Simulation summary

## MoSi2 thermal ALD using MoOCl4 as the first precursor and SiH3N(CH3)2 as the second, on the Mo/Si-terminated tetragonal MoSi2(110) substrate, doses: 10 Pa for 2 s then 100 Pa for 10 s, with 5 s purges
a mean-field microkinetic model on r2SCAN+rVV10//rev-vdW-DF2 (worse than guessing on published processes) results
remark: this model missed its lab check; some by-products' volatility is assumed; no growth of MoSi2, with solid SiO2 favoured; that may be false, as this functional puts deposition too far uphill
net Mo deposition per ALD cycle at 100 °C: 0.00 atoms/nm²
net Si deposition per ALD cycle at 100 °C: 0.00 atoms/nm²
net Mo deposition per ALD cycle at 200 °C: 0.00 atoms/nm²
net Si deposition per ALD cycle at 200 °C: 0.00 atoms/nm²
net Mo deposition per ALD cycle at 300 °C: 0.00 atoms/nm²
net Si deposition per ALD cycle at 300 °C: 0.00 atoms/nm²

## thermal (non-plasma) ALD of Mo2N on the Mo/N-terminated β-Mo2N(001) surface, Mo(CO)6 first, then H2, then NH3, doses: 10 Pa for 2 s then 100 Pa for 10 s then 100 Pa for 10 s, with 5 s purges
a mean-field microkinetic model on optB88-vdW//rev-vdW-DF2 (worse than guessing on published processes) results
remark: this model missed its lab check; the model lacks some of a nitride's states, so a lack of growth may be false; growth from the precursor alone may be false; the model has no sink for the precursor's carbon, so any that stays limits growth; saturation is unsure, as dense layers rebuild the surface; no growth of Mo2N; that may be false, as this functional puts deposition too far uphill
net Mo deposition per ALD cycle at 100 °C: 0.00 atoms/nm²
net N deposition per ALD cycle at 100 °C: 0.00 atoms/nm²

## thermal ALD of Mo on Mo(110) from MoCp2Cl2, then SiH4, doses: 10 Pa for 2 s then 100 Pa for 10 s, with 5 s purges
a mean-field microkinetic model on RPBE//rev-vdW-DF2 (worse than guessing on published processes) results
remark: this model missed its lab check; the precursor already loosens a ligand as it lands; the model has no sink for the precursor's carbon, so any that stays limits growth; no growth of Mo, with solid Si favoured; that may be false, as this functional puts deposition too far uphill
net Mo deposition per ALD cycle at 100 °C: 0.00 atoms/nm²
net Mo deposition per ALD cycle at 200 °C: 0.00 atoms/nm²
net Mo deposition per ALD cycle at 300 °C: 0.00 atoms/nm²
net Mo deposition per ALD cycle at 400 °C: 0.00 atoms/nm²

## thermally activated (plasma-free) ALD of Mo5Si3 on Mo5Si3(110) with Si termination, half-cycles in the order Mo(CO)6, SiH3N(CH3)2, doses: 10 Pa for 2 s then 100 Pa for 10 s, with 5 s purges
a mean-field microkinetic model on RPBE//rev-vdW-DF2 (worse than guessing on published processes) results
remark: this model missed its lab check; growth from the precursor alone may be false; the model has no sink for the precursor's carbon, so any that stays limits growth; saturation is unsure, as dense layers rebuild the surface; no growth of Mo5Si3; that may be false, as this functional puts deposition too far uphill
net Mo deposition per ALD cycle at 400 °C: 0.00 atoms/nm²
net Si deposition per ALD cycle at 400 °C: 0.00 atoms/nm²